Ga6N5As (space group P31m) by r²SCAN → me* 0.15 mₑ
In2AlGa3P4Sb2 (space group No. 8) by r²SCAN → volume 25 A^3/atom
CsGaSe2 (space group No. 15), P = 1.5 GPa by r²SCAN → volume 32 A^3/atom
CuGeSb (space group No. 198) by mBEEF → heat of formation 0.2 eV per atom
MgCN2 (space group No. 62) by r²SCAN → lattice parameter a 10.79 Å, unit-cell edge length b 3.254 Å, c-axis lattice parameter 4.785 Å, volumetric mass density 2.542 g/cm^3, average nearest-neighbor distance ⟨dNN⟩ 1.463 Å, shortest N–neighbor distance in the first coordination shell 1.223 Å
Nb3WB4 (space group No. 8) by PET-OMat-S (machine-learned potential) (remark: without LO-TO splitting) → highest phonon wavenumber at q = 0 (without LO–TO splitting) 621 1/cm
Co2AgAl3 (space group No. 123) by PET-OMat-S (machine-learned potential) → elastic modulus C44 71.83 GPa, ν (Hill average) 0.288, aggregate compressional wave velocity VP 5.795 km s⁻¹, polycrystalline shear wave velocity 3.163 km s⁻¹, Debye temperature derived from elastic moduli 443.7 K
Al3PBi2 (space group P3m1) by GGA-PBEsol → elastic modulus C44 20.01 GPa, ν (Hill average) 0.289, aggregate compressional wave velocity VP 4.042 km s⁻¹, polycrystalline shear wave velocity 2.203 km s⁻¹, Debye temperature derived from elastic moduli 241.7 K
Al4P3As (space group R-3m) by LDA → lowest Γ-point phonon frequency excluding acoustic modes (imaginary reported as negative) 90.72 1/cm
SrAuAs (space group No. 187) by SCAN (remark: doubtful: it includes the strain energy of another functional's geometry) → heat of formation -1.1 eV per atom
Bi2S2Se (space group Immm) by r²SCAN+D4 (remark: without LO-TO splitting) → highest phonon wavenumber at q = 0 (without LO–TO splitting) 216 1/cm
MoGa3 (space group Pm-3m) by GGA-PBEsol → heat of formation 0.1 eV per atom